Calculated properties

## an adlayer of MoCp on Mo(110), 1.12 nm² cell
RPBE//rev-vdW-DF2 results
remark: not checked against measurements; lies above a mixture of thinner and denser layers in rev-vdW-DF2
mean formation energy per adsorbate (1.8 per nm², against Mo(s), CH4(g) and H2(g)): 5.96 eV